Q: What does r2SCAN+rVV10 give for one He atom in a-Si2N2O (lowest-energy site in one cell, centered 2.58 Å from the nearest atom of the pristine glass, shortest contact He–O 2.60 Å) (remark: not checked against measurements; a learned potential made the glass)?
A: The solution energy (from the free gas, negative if bound) is 0.02 eV and the zero-point correction to the solution energy is 0.04 eV.